Ba3Sn4Bi (space group I4/mcm) / r2SCAN meta-GGA / unscreened plasma energy of free electrons 1.86 eV / least unscreened plasma energy over polarisations 1.46 eV / lowest plasmon 10.31 eV / sunlight absorbed by an opaque piece 51 % / daylight through a 10 nm film 31 % / width of hyperbolic range 0.00 eV